When Ca1 O5 V2 (P21/m) is calculated with GW (G0W0 from r2SCAN), the calculated gap between filled and empty levels is 2.666 eV.

We ran r2SCAN on In4Ga3AlSb8 (Cm) and found that its calculated gap between filled and empty levels is 0.000 eV.

We ran OFR2 on Au1 K1 Te1 (P63/mmc) and found that its calculated gap between filled and empty levels is 0.000 eV.

When Te replacing As (Te_As) (next to 4 Ga) in As4 Ga3 In4 Sb3 (R3m) (8.33% Te) is calculated with r2SCAN, the calculated gap between filled and empty levels is 0.000 eV.

When a neutral Ba vacancy (8-fold site) in Ba3CrO5 (I4/mcm) (36-atom cell) is calculated with HSE06, the calculated gap between filled and empty levels is 1.133 eV, the net spin moment of the cell is 6 μB and the largest spin moment on one atom is 1.589 μB.

When As replacing S (As_S) (next to 2 Sc and 1 Ta) in S4 Sc1 Ta1 (P2/m) (1 in 16) is calculated with HSE06+D3(BJ), the calculated gap between filled and empty levels is 0.000 eV.

When Bi substituting for P (site 3 of 3) in In4P2AsSb (Pmm2) (1 in 8) is calculated with HSE06 (remark: doubtful), the calculated gap between filled and empty levels is 0.132 eV.

We ran LDA on a neutral Al interstitial in In6AlSb7 (Imm2) (28-atom cell) and found that its calculated gap between filled and empty levels is 0.000 eV.